When a-SiO2/a-InGaZnO4 interface with a nearby oxygen vacancy (5.5 Å into the amorphous SiO2 from interface 1, total charge 0, reaction: Si-Si + H2 → Si-H + H-Si) is calculated with RPBE (remark: one path at one site in one model; may include a change elsewhere in the stack; not checked against measurements), the forward activation energy is 2.42 eV, the reverse activation energy is 2.21 eV and the reaction energy (negative = exothermic) is 0.21 eV.
When a Si dangling bond (backed by two Si and one O) near the interface of SiO2 on Si(001) (1.2 Å into the Si from interface 1, total charge 0, reaction: Si• + NH3 → Si-NH2 + H) is calculated with LC-ωPBE (remark: one path at one site in one model; the released atom ends up bonded, not free; an end point may not be fully relaxed; more than one step, with one saddle converged; not checked against measurements), the forward activation energy is 0.41 eV.
We ran r2SCAN on a normal Si-Si bond near the interface between SiO2 and Si0.75Ge0.25(001) strained to the Si lattice constant (1.6 Å into the Si0.75Ge0.25 from interface 1, total charge 0, reaction: among the atoms of Si-Si + H2O, a step that breaks Si-Si and O-H and forms Si-O, Si-H and Si-O) (remark: one path at one site in one model; a more direct path may be much lower; not checked against measurements) and found that its forward activation energy is 2.31 eV and its reverse activation energy is 2.04 eV.
We ran HISS on regular Hf-O bonding site near the all-amorphous interface of HfO2 on In2O3 (1.5 Å into the amorphous HfO2 from interface 2, total charge 0, reaction: Hf-O + H2O → Hf-OH + H-O) (remark: one path at one site in one model; the bonds that change differ from those named; not checked against measurements) and found that its forward activation energy is 0.96 eV, its reverse activation energy is 0.30 eV and its reaction energy (negative = exothermic) is 0.66 eV.
When regular Zn-O bonding site near the all-amorphous interface of Al2O3 on InGaZn4O7 (0.2 Å into the amorphous Al2O3 from interface 1, total charge 0, reaction: Zn-O + H2 → Zn-H + H-O) is calculated with HSE06 (remark: one path at one site in one model; not checked against measurements), the forward activation energy is 1.58 eV, the reverse activation energy is 0.34 eV and the reaction energy (negative = exothermic) is 1.24 eV.
When an O vacancy near the interface of amorphous Al2O3 on SnO(001) (2.7 Å into the SnO from interface 1, total charge +1, reaction: H in the O vacancy → the vacancy + H on a nearby anion) is calculated with r²SCAN+rVV10 (remark: one path at one site in one model; not checked against measurements), the forward activation energy is 1.61 eV, the reverse activation energy is 0.48 eV and the reaction energy (negative = exothermic) is 1.13 eV.
When an In dangling bond (back-bonded to two P and one O) near the HfO2/In-terminated InP(001) interface (0.9 Å into the InP from interface 2, the lower cation-terminated (001) face of InP against HfO2, total charge +1, reaction: In-H + H in a bond of the channel → bare In + H2) is calculated with HISS (remark: one path at one site in one model; the bonds that change differ from those named; the reactants have a lower arrangement; not checked against measurements), the forward activation energy is 0.56 eV.
When a Si dangling bond (three O back bonds) near the interface of SiO2 with the polar faces of 4H-SiC (4.6 Å into the amorphous SiO2 from interface 1, the Si face, (0001), of 4H-SiC against SiO2, total charge 0, reaction: Si-H + NH3 → Si-NH2 + H2) is calculated with RPBE (remark: one path at one site in one model; an end point may not be fully relaxed; the path dips below its start; not checked against measurements), the forward activation energy is 1.83 eV and the reaction energy (negative = exothermic) is -0.50 eV.
We ran LC-ωPBE on an N dangling bond bonded to three Ga, close to the interface of Si3N4 on polar GaN faces (0.8 Å into the GaN from interface 2, the N face, (000-1), of GaN against Si3N4, total charge 0, reaction: N• + H2 → N-H + H) (remark: one path at one site in one model; the released atom ends up bonded, not free; the reactants have a lower arrangement; not checked against measurements) and found that its forward activation energy is 0.35 eV.
When regular Hf-O bonding site near the all-amorphous interface of HfO2 on SiO2 (2.1 Å into the amorphous HfO2 from interface 1, total charge 0, reaction: among the atoms of Hf-O + H2O, a step that breaks Hf-O, Hf-O, Hf-O and O-H and forms Hf-O, Hf-O, Hf-O, Hf-O, Hf-O and O-H) is calculated with HSE06 (remark: one path at one site in one model; a more direct path may be much lower; not checked against measurements), the forward activation energy is 2.34 eV and the reverse activation energy is 0.83 eV.
We ran HSE06 on a-Al2O3/a-InGaZnO4 interface with a nearby oxygen vacancy (1.6 Å into the amorphous InGaZnO4 from interface 2, total charge 0, reaction: the O vacancy + H2 → 2 H on its cations) (remark: one path at one site in one model; not checked against measurements) and found that its forward activation energy is 1.34 eV, its reverse activation energy is 0.98 eV and its reaction energy (negative = exothermic) is 0.35 eV.
When a-HfO2/a-InGa3Zn2O8 interface with a nearby oxygen vacancy (5.8 Å into the amorphous HfO2 from interface 1, total charge +2, reaction: H in the O vacancy + H on a nearby anion → the vacancy + H2) is calculated with HSE06 (remark: one path at one site in one model; not checked against measurements), the forward activation energy is 0.73 eV, the reverse activation energy is 0.37 eV and the reaction energy (negative = exothermic) is 0.37 eV.
When a-HfO2/a-Al2O3 interface with a nearby oxygen vacancy (1.9 Å into the amorphous Al2O3 from interface 1, total charge +1, reaction: H in the O vacancy → the vacancy + H on a nearby anion) is calculated with HSE06 (remark: one path at one site in one model; not checked against measurements), the forward activation energy is 3.33 eV, the reverse activation energy is 1.11 eV and the reaction energy (negative = exothermic) is 2.23 eV.
When a regular Al-O bond near the interface of amorphous ZrO2 on amorphous Al2O3 (1.0 Å into the amorphous Al2O3 from interface 1, total charge 0, reaction: among the atoms of Al-O + HF, a step that breaks Zr-F, Zr-F, O-Al, O-H and Al-O and forms O-H, Al-F and Al-F) is calculated with HISS (remark: one path at one site in one model; a more direct path may be much lower; an end point may not be fully relaxed; not checked against measurements), the forward activation energy is 1.34 eV and the reverse activation energy is 1.61 eV.
When ordinary oxygen site in the vicinity of the interface of amorphous Al2O3 on amorphous In3GaZn2O8 (0.4 Å into the amorphous Al2O3 from interface 2, total charge +1, reaction: O-H → H on another O, sought towards the channel's middle) is calculated with r2SCAN (remark: one path at one site in one model; not checked against measurements), the forward activation energy is 0.51 eV, the reverse activation energy is 1.09 eV and the reaction energy (negative = exothermic) is -0.59 eV.
We ran HISS on an O vacancy near the interface of HfO2/SiO2 on Si0.75Ge0.25(001) strained to Si (2.6 Å into the amorphous SiO2 from interface 1, the upper (001) face of Si0.75Ge0.25 against SiO2, total charge 0, reaction: among the atoms of Si-Si + H2, a step that breaks H-H and forms Hf-O, Si-H and Si-H) (remark: one path at one site in one model; a more direct path may be much lower; the reactants have a lower arrangement; not checked against measurements) and found that its forward activation energy is 1.61 eV.
When threefold-coordinated Si atom bonded to two Si and one O, close to the interface of HfO2/SiO2 on Si(001) (0.6 Å into the Si from interface 1, the upper (001) face of Si against SiO2, total charge 0, reaction: Si• + HCl → Si-Cl + H) is calculated with HSE06 (remark: one path at one site in one model; the released atom ends up bonded, not free; not checked against measurements), the forward activation energy is 0.53 eV.
We ran r²SCAN+rVV10 on an As dangling bond with one As, one Ga and one In back-bond near the Al2O3/As-terminated In0.5Ga0.5As(001) interface (1.3 Å into the In0.5Ga0.5As from interface 1, the upper As-terminated (001) face of In0.5Ga0.5As against Al2O3, total charge 0, reaction: As-H + HF → As-F + H2) (remark: one path at one site in one model; an end point may not be fully relaxed; more than one step, with one saddle converged; the path dips below its start; not checked against measurements) and found that its forward activation energy is 1.33 eV.
We ran HSE06 on the •Ge≡Ge3 defect near the SiO2/Ge(001) interface (0.7 Å into the Ge from interface 1, total charge 0, reaction: Ge• + HF → Ge-F + H) (remark: one path at one site in one model; the released atom ends up bonded, not free; an end point may not be fully relaxed; not checked against measurements) and found that its forward activation energy is 1.86 eV, its reverse activation energy is 1.18 eV and its reaction energy (negative = exothermic) is 0.69 eV.
We ran r2SCAN on V_O near the Si4O5N2/Si(001) interface (0.8 Å into the amorphous Si4O5N2 from interface 1, total charge 0, reaction: among the atoms of Si-Si + H2, a step that breaks H-H and forms Si-H and Si-H) (remark: one path at one site in one model; a more direct path may be much lower; not checked against measurements) and found that its forward activation energy is 0.69 eV and its reverse activation energy is 2.77 eV.
When non-defect Ge–Ge bond near the interface of Ge(001) covered by GeO2 (1.1 Å into the Ge from interface 1, total charge 0, reaction: Ge-Ge + H2 → Ge-H + H-Ge) is calculated with r²SCAN+rVV10 (remark: one path at one site in one model; the reactants have a lower arrangement; not checked against measurements), the forward activation energy is 2.11 eV and the reaction energy (negative = exothermic) is 0.63 eV.
We ran r2SCAN on an O vacancy near the interface of amorphous Al2O3 on amorphous InGa3Zn2O8 (2.0 Å into the amorphous Al2O3 from interface 1, total charge +2, reaction: H in the O vacancy + H on a nearby anion → the vacancy + H2) (remark: one path at one site in one model; not checked against measurements) and found that its forward activation energy is 1.62 eV, its reverse activation energy is 0.56 eV and its reaction energy (negative = exothermic) is 1.05 eV.
When an O vacancy in the interfacial region between an amorphous Al2O3 film and the ZnO(11-20) substrate (0.5 Å into the amorphous Al2O3 from interface 1, total charge +1, reaction: H in the O vacancy → the vacancy + H on a nearby anion) is calculated with r2SCAN (remark: one path at one site in one model; not checked against measurements), the forward activation energy is 2.66 eV, the reverse activation energy is 0.62 eV and the reaction energy (negative = exothermic) is 2.04 eV.
We ran RPBE on a dangling bond on an N atom bonded to two Al and one Ga, near Si3N4/polar-Al0.25Ga0.75N interfaces (0.8 Å into the Al0.25Ga0.75N from interface 2, the N face, (000-1), of Al0.25Ga0.75N against Si3N4, total charge 0, reaction: N-H + H′2 → N-H′ + HH′) (remark: one path at one site in one model; an end point may not be fully relaxed; more than one step, with one saddle converged; not checked against measurements) and found that its forward activation energy is 0.67 eV.